First-principles data

Compound	Symmetry	Case	Functional	Remark	Result
tetragonal AlMgRh2	P4/mmm	point defect In(Mg), site fraction 1/8	DFT-LDA	-	DOS within ~0.4 eV of EF 0.294 states/eV per atom
orthorhombic Mg14SnY	Amm2	-	OFR2	-	DOS within ~0.4 eV of EF 0.472 states/eV per atom
hexagonal Sn3Zr5	P63/mcm	point defect Al(Sn), site fraction 1/12	HISS	-	DOS within ~0.4 eV of EF 0.420 states/eV per atom
Ni2Sn2Sb	P-1	-	HSE06 hybrid DFT	-	DOS within ~0.4 eV of EF 0.334 states/eV per atom
Nb	P63/mmc	Mo substituting for Nb (16-fold site), 1 in 36	r2SCAN meta-GGA	-	DOS within ~0.4 eV of EF 0.764 states/eV per atom
orthorhombic AgIn3Ti4	Fmmm	-	TM	-	DOS within ~0.4 eV of EF 1.034 states/eV per atom
Mg3Y3Au2Al	P31m	Ca substituting for Mg, 1 in 9	OFR2	-	DOS within ~0.4 eV of EF 0.622 states/eV per atom
tetragonal MnNbPd2	P4/mmm	point defect Mo(Nb), site fraction 1/8	DFT-LDA	doubtful	DOS within ~0.4 eV of EF 0.633 states/eV per atom; spin polarisation in the vicinity of the Fermi level -56.10 %; cell spin magnetic moment 13.87 μB; highest spin magnetic moment among all atomic sites 2.605 μB
Hf3Zr3Al2C2	Cm	-	DFT (PBEsol)	-	DOS within ~0.4 eV of EF 0.656 states/eV per atom; enthalpy of mixing ΔH_mix from the Cmcm end members Zr3AlC and Hf3AlC 0.651 meV atom⁻¹
orthorhombic IrNb8	Fmmm	point defect V(Ir) (q = 0), 36-atom simulation cell	r2SCAN meta-GGA	-	DOS within ~0.4 eV of EF 0.970 states/eV per atom
monoclinic C7Ta6W	C2/m	-	HSE03	-	DOS within ~0.4 eV of EF 0.305 states/eV per atom
D019 Ir3W	-	-	BLYP	-	DOS within ~0.4 eV of EF 0.582 states/eV per atom